Compound  Space group  Case  Method  Volume [Å3/atom]
Y2Pt2In  No. 127  +1.5% biaxial strain in the (001) plane  r²SCAN  22.3
zinc-blende GaSb  No. 216  -2.4% biaxial strain in the (001) plane  optB88-vdW  29.0
Sr2PdH4  No. 139  -  r²SCAN  15.0
Pd2AuTl  No. 131  at 6 GPa  MACE-MPA-0 (machine-learned potential)  17.1